compound	symmetry	functional	mean plasma energy ħω_p [eV]
Zr2AsSe	No. 160	r2SCAN, from the Fermi surface	3.89
Li2ZnSi	No. 194	r2SCAN, from the Fermi surface	2.95
Ca5B3N6	Im-3m	r2SCAN+rVV10, from the Fermi surface	1.95
InSn2S4	No. 12	r2SCAN+rVV10, from the Fermi surface	2.37
TiNb3C4	No. 65	r2SCAN, from the Fermi surface	6.29
MgTi4C3	No. 166	r2SCAN, from the Fermi surface	2.63
Y4Ir3Ge	No. 25	r2SCAN, from the Fermi surface	2.53
LiCa3Te4	No. 221	r2SCAN+rVV10, from the Fermi surface	1.93